Calculated properties

AgBC4N4 (silver tetracyanoborate) (P-43m), -3% uniaxial strain along [001]; HSE06 hybrid DFT; calculated energy gap: 5.90 eV
HfTa2C2 (Immm); DFT (PBEsol) (remark: without LO-TO splitting); ω_max(Γ): 661 1/cm
WVS2Se2 (P3m1); LDA (VWN); density of states N(E) averaged over approximately E_F ± 0.2 eV: 0.479 states/eV per atom; spin polarization around the Fermi energy: -15.34 %; largest atomic spin magnetic moment: 0.391 μ_B
Ba2MgAl2As4 (C2/m); r2SCAN meta-GGA; electron effective mass: 0.33 m0
1T-zirconium ditelluride (P-3m1), +1% uniaxial strain along [11-20]; rVV10 (remark: without LO-TO splitting); ω_max(Γ): 202 1/cm
ordered AlP0.25As0.75 (Pmm2), -4.5% uniaxial strain along [001], other dimensions held; DFT-LDA; strain-induced change in total energy: 16.57 meV/atom; σ_uniaxial (tensile > 0): -5.412 GPa
In2AgZn (Pm), on the lattice of Au2AgZn; r2SCAN meta-GGA; density of states N(E) averaged over approximately E_F ± 0.2 eV: 0.315 states/eV per atom; mean carrier speed at the Fermi energy: 11.38 10⁵ m/s; isotropically averaged Drude plasma energy: 9.839 eV; product of resistivity and electron mean free path, averaged over directions: 7.287 10⁻¹⁶ Ω m²
AgBO2 (silver metaborate) (Cc); DFT (PBEsol); lowest q = 0 optical phonon frequency ν_opt (minus sign if imaginary): 58.91 1/cm; average high-frequency dielectric constant: 3.606; long-wavelength index of refraction (isotropic average): 1.899